{"formula": "Ni-In compound Ni2In3", "sg": "P-3m1, no. 164", "case": "-1% (11-20) biaxial strain", "xc": "DFT (PBEsol)", "mean density of states in a window of roughly ±0.2 eV centred on EF [states/eV per atom]": 0.334, "strain-induced change in total energy [meV atom⁻¹]": 2.223, "mean in-plane stress (negative in compression) [GPa]": -2.029}
{"formula": "francium ruthenium chloride FrRuCl6", "sg": "R-3, no. 148", "xc": "HSE06 hybrid DFT", "remark": "not the ground state", "largest local magnetic moment (spin contribution) [Bohr magnetons]": 2.042}
{"formula": "orthorhombic CuGeO3", "case": "-0.5% uniaxial deformation along [010]", "xc": "HSE06+D3(BJ)", "remark": "not the ground state", "largest local magnetic moment (spin contribution) [Bohr magnetons]": 0.776, "strain-induced change in total energy [meV atom⁻¹]": 0.311, "longitudinal stress in uniaxial tension (+) or compression (−) [GPa]": -1.690}
{"formula": "lithium silver titanium sulfide LiAg3TiS4", "sg": "P-43m, no. 215", "xc": "r2SCAN meta-GGA", "V/N [A^3/atom]": 23.2}
{"formula": "KVBr5Cl", "sg": "Imm2, no. 44", "xc": "DFT-LDA", "remark": "doubtful: the cell and its end members may not have kept one structure", "mixing energy relative to KVCl6 and KVBr6 in the F-43m structure [meV atom⁻¹]": -16.80}
{"formula": "tin germanide SnGe", "sg": "P-6m2, no. 187", "case": "-3% uniaxial deformation along [0001]", "xc": "GFN1-xTB (tight binding)", "V/N [A^3/atom]": 28.0}
{"formula": "cadmium zinc sulfide CdZn3S4", "sg": "Amm2, no. 38", "case": "+1.6% (001) biaxial strain", "xc": "Stillinger-Weber (force field)", "V/N [A^3/atom]": 21.4}
{"formula": "BrCl", "sg": "Cmcm", "case": "-1% biaxial strain in the (100) plane", "xc": "HSE06+D3", "V/N [A^3/atom]": 32.3}
{"formula": "Ge2TeSe4S2", "sg": "C2, no. 5", "case": "-2% uniaxial deformation along [010]", "xc": "rVV10", "V/N [A^3/atom]": 24.4}
{"formula": "AgGaSeTe", "sg": "Cc, no. 9", "case": "at a pressure of 1.5 GPa", "xc": "PBEsol+D3", "remark": "doubtful: this method may have relaxed the cell to another structure than the given one", "calculated direct band gap [eV]": 0.543}
{"formula": "RbSbO2", "sg": "C2/c, no. 15", "xc": "DFT (PBEsol)", "heat of formation [eV atom⁻¹]": -1.53}
{"formula": "MgCd2HgS4", "sg": "I-42m", "xc": "DFT (PBEsol)", "calculated direct band gap [eV]": 1.124}
{"formula": "strontium palladium telluride SrPdTe", "sg": "P-6m2, no. 187", "xc": "DFT (PBEsol)", "lowest optical-branch frequency at the BZ center (negative for an imaginary mode) [1/cm]": 60.11}
{"formula": "yttrium niobium nitride Y3NbN4", "sg": "Cmmm, no. 65", "xc": "r2SCAN meta-GGA", "volumetric mass density [g/cc]": 6.480, "mean nearest-neighbour (NN) spacing [Å]": 2.313, "a-axis lattice constant [Å]": 6.737, "lattice parameter b [Å]": 9.462, "lattice constant c [Å]": 3.342, "average Y-site bond length (6 nearest neighbors) [Å]": 2.405}
{"formula": "Mn3FeAl4", "sg": "P4/mmm", "case": "+1.5% biaxial strain in the (110) plane", "xc": "DFT-LDA", "net magnetic moment μ [Bohr magnetons per atom]": 0.74}
{"formula": "SrZnSO5", "sg": "C2/c, no. 15", "xc": "HISS", "calculated direct band gap [eV]": 4.717, "mh* (harmonic average over directions) [m0]": 2.105}